- tantalum heminitride (space group No. 162), Al solute, chemical potentials bounded by the elemental phases or spontaneous vacancy formation, competing compounds not considered: r2SCAN (remark: this method missed its lab check) activation energy for Ta-vacancy-mediated diffusion at equilibrium under Ta-rich conditions, referenced to the most stable site 5.96 eV, equilibrium activation energy for diffusion by the Ta vacancy mechanism, relative to its most stable site (N-rich limit) 4.42 eV
- 4H-carborundum (space group No. 186), Al$_{Si}$, 4H polytype, charge 0, spin 1/2, on the hexagonal site of Si, about C1 symmetry, nucleus: C with 4 Si at 1.88 to 1.90 Å, 3.01 Å from the atom with the most spin: HSE06 (remark: the cell is far too small for this state; sensitive to the k-mesh) spin-up minus spin-down electron count in the atom's Voronoi cell 0.057 electrons, integrated s spin density inside the atomic PAW sphere 0.002 electrons, p-projected spin magnetization within the atom's PAW sphere 0.036 electrons
- amorphous InGaZnO4 of low density (4.75 g/cm³), O atom (neighbours Ga at 1.82 Å (which has 4 O), Zn at 1.95 Å (4 O), In at 2.02 Å (6 O), In at 2.61 Å (6 O); 3.82 Å from the defect) at an O vacancy (charge +2; the missing O was bonded to 1 In, 1 Ga and 1 Zn; nearest metals Zn at 2.3 Å, In at 3.3 Å, Ga at 3.3 Å and In at 3.6 Å): HSE06 on r2SCAN geometries (remark: such values missed their lab check; a learned potential made the glass; the sign means little, as η is near 1) C_Q (e²qQ/h) of ¹⁷O 4.03 MHz, quadrupolar asymmetry 0.98
- thermal ALD of ruthenium on Ru(10-15) with bis(ethylcyclopentadienyl)ruthenium as the precursor and NH$_{3}$ as the co-reactant, doses: 10 Pa for 2 s then 100 Pa for 10 s, with 5 s purges: a mean-field microkinetic model on RPBE//rev-vdW-DF2 (worse than guessing on published processes) (remark: this model missed its lab check; every site acts as a step edge in the model; the precursor already loosens a ligand as it lands; the model has no sink for the precursor's carbon, so any that stays limits growth; no growth of Ru; that may be false, as this functional puts deposition too far uphill) net growth per cycle of ruthenium at a deposition temperature of 300 °C 0.00 atoms/nm², net growth per cycle of ruthenium at a deposition temperature of 400 °C 0.088 atoms/nm²
- gaseous GaH2(NiPr2), name: (diisopropylamido)dihydridogallium: PBE0-D3(BJ)//ωB97X-D3(BJ) (remark: not checked against measurements; the ion is at best metastable) adiabatic electron affinity (EA_a) 0.03 eV, vertical detachment energy (VDE) of the anion 0.74 eV
- aqueous-phase oxidation of Ge(SiH$_{3}$)(OH)$_{2}$-SiH$_{3}$ (a cluster representing SiGe) at the Ge-Si bond by the HO$_{2}$⁻ ion, oxidation via a stepwise pathway, no additional explicit solvent water, etchant at 1 M: ωB97M-V/C-PCM//B3LYP-D4 (remark: this method missed its lab check; with so few waters the separated reactants lie too high, so the etchant seems too reactive) reactant-complex free energy at 25 °C, referenced to the free reactants -21.3 kJ/mol, ΔG‡(TS1) vs. separated reactants (Si–O formation, 25 °C) -17.9 kJ/mol, ΔG(IM1) vs. separated reactants (bond intact, 25 °C) -66.9 kJ/mol, relative Gibbs free energy of intermediate 2 at 25 °C (bond broken and not replaced, separated reactants = 0) -79.5 kJ/mol, Gibbs energy of the third transition state relative to the separated reactants (Ge-O forms and O-O breaks, 25 °C) -37.7 kJ/mol, G$_{rel}$ of the product complex (25 °C, reference: infinitely separated reactants) -511.5 kJ/mol
- amorphous In2O3, In atom (bonded to 6 O at 2.05 to 2.31 Å), defect-free, quenched sample 4: HSE06 on r2SCAN geometries (remark: such values missed their lab check, which had only other elements; a learned potential made the glass) quadrupole coupling constant C_Q of ¹¹⁵In -180 MHz
- gas-phase dipolar dissociation e⁻ + Fe(PF$_{3}$) → Fe⁺ + PF$_{3}$⁻ + e⁻: CCSD(T)//ωB97X-D3(BJ) (remark: not checked against measurements; a ground state's spin is unsure) thermochemical onset at 0 K 8.17 eV
- monoclinic zirconium(IV) oxide (space group No. 14), C$_{O}$, charge +1, spin 1/2, on the O site with 3 Zr at a mean 2.09 Å, about C1 symmetry, nucleus: Zr with 6 O at 2.05 to 2.30 Å and 1 C at 2.50 Å, 2.5 Å from the atom with the most spin: r2SCAN on HSE06 geometries (remark: this charge is never the stable one; the isotropic part lacks core polarization; in a test radical the isotropic part was over 25% off the all-electron value) anisotropic component (A∥ − A$_{iso}$)/2 of the ⁹¹Zr hyperfine tensor -9.19 MHz
- amorphous In-Ga-Zn oxide (In:Ga:Zn = 5:1:6), Ga atom (bonded to 4 O; 2.88 Å from the defect) at an O vacancy holding one H (charge +1; as H on metal; the missing O was bonded to 1 In, 1 Ga and 2 Zn; nearest metals Zn at 1.9 Å, In at 2.0 Å, Ga at 2.9 Å, Zn at 3.5 Å and Zn at 3.6 Å): HSE06 on r2SCAN geometries (remark: such values missed their lab check; a learned potential made the glass; includes a lasting rearrangement of the glass) ⁷¹Ga NMR quadrupolar coupling parameter C_Q 23.4 MHz
- surface reaction SiBrI(a) → SiBr(a) + I(a) on the Si termination of TiSi(210) (unit cell axes b < c < a): rev-vdW-DF2 (remark: this method missed its lab check) activation energy (E$_{a}$) relative to the adsorbed reactant state 0.13 eV
- the aqueous oxidation of the Ge-H bond of GeH(SiH3)(OH)-H (a cluster model of SiGe) by H2O2, 3 further explicit waters, etchant at 1 mol/L, one-step oxidation: ωB97M-V/SMD//B3LYP-D4 (remark: this method missed its lab check) reactant-complex free energy at 25 °C, referenced to the free reactants 23.9 kJ/mol, G$_{rel}$ of the product complex (25 °C, reference: infinitely separated reactants) -361.5 kJ/mol
- methylated amorphous SiO2 (a model of SiOCH), with 2.8 Si-CH3 and 1.4 OH per nm², reaction O-H* + TaCl5 → O-TaCl4* + HCl, 1.45 nm² cell: ωB97M-V//r2SCAN+rVV10 (remark: r2SCAN+rVV10 missed its lab check on barriers; one patch of a glass that a learned potential made; the slab may have a lower form) E$_{TS}$ − E$_{IS}$, with the adsorbed state as initial state (IS) 0.76 eV, transition-state energy referenced to the reactants at infinite separation -0.30 eV
- Si(100)-(2×1), with one Br on each dimer atom, etch step (*Si)2(*SiBr)SiBr + H(g) → Si-H-Si, with the radical bridging the two atoms whose bond has parted (H• breaking the Si-Si back bond), 1.18 nm² cell: HSE06-D3(BJ)//r2SCAN+rVV10 with a ωB97M-V cluster correction (remark: not checked against measurements) adsorption energy E$_{ads}$ prior to reaction, with negative values for exothermic adsorption 0.01 eV, reaction energy relative to the separated reactants -0.59 eV
- AlH(CH3)I adsorbed on Al-terminated Al3Ti(110): optB88-vdW//rev-vdW-DF2 (remark: the same calculation in rev-vdW-DF2 missed its lab check on binding energies) harmonic Gibbs free energy of adsorption at 10 Pa and 200 °C -0.54 eV, harmonic Gibbs free energy of adsorption at 10 Pa and 300 °C -0.27 eV, harmonic Gibbs free energy of adsorption at 10 Pa and 400 °C -0.01 eV
- the gas-phase oxidative addition IrCl(CO)3 + H2O → IrH(OH)Cl(CO)3: PBE0-D3(BJ)//ωB97X-D3(BJ) (remark: the same calculation in ωB97M-V missed its lab check on transition metals' reaction enthalpies) enthalpy of reaction at 298 K 58.9 kJ/mol